First-principles data

amorphous InGaZnO4 (cooled at 270 K/ps), Ga atom (bonded to 4 O; 3.62 Å from the defect) at an O vacancy (charge +2; the missing O was bonded to 1 In and 2 Ga; nearest metals Ga at 1.6 Å, Ga at 2.1 Å, In at 2.3 Å, In at 3.3 Å and Zn at 3.6 Å) / r2SCAN (remark: not checked against measurements; a learned potential made the glass; includes a lasting rearrangement of the glass; without the cell's charged background, about 0.2 eV higher per unit of positive charge; with the core hole its sign may differ) / Ga 1s XPS binding energy shift (initial-state approximation) referenced to the mean of all Ga sites in the defect-free film: 0.64 eV / change in the atom's initial-state Ga 1s binding energy on introducing the defect: 0.27 eV